At the BEEF-vdW on rescaled rev-vdW-DF2 geometries level, subsurface interstitial O under the Cu(111) surface (the most weakly bound atom of an adsorbed layer of 9.9 O atoms/nm² (5 per cell), with the others left on the surface, most stable site 2.15 to 4.3 Å deep) (remark: the same calculation in rev-vdW-DF2 missed its lab check on pure metals; the layer reconstructs the surface, and other reconstructions may be lower; a whole plane shifted sideways, so it may depend on the slab's size; metastable, as a structure with a displaced host atom lies lower; reference state: metastable, as a structure with a displaced host atom lies over 1 eV lower) shows a ΔE vs. O(ads) of -0.56 eV. According to BEEF-vdW on rescaled rev-vdW-DF2 geometries, oxygen interstitial in the subsurface region of Ru(10-10) (O coverage 4.3 atoms/nm² (3 per cell), most weakly bound atom at its most stable subsurface site within 2.15 Å of the surface, the rest staying adsorbed) (remark: the same calculation in rev-vdW-DF2 missed its lab check on pure metals) has a ΔE vs. O(ads) of 3.20 eV.